Simulation summary

Task: estimate the transition-state theory on optB88-vdW//r2SCAN+rVV10 result for Mo(CO)6 adsorbed on β-Si3N4(0001) with 6.0 Si-H and 6.0 NH per nm² (1.50 nm² cell, gas at 10 Pa) (remark: not checked against measurements).
Answer: base-10 logarithm of the equilibrium fractional coverage of the intact adsorbate at 250 °C, without reactions -8.1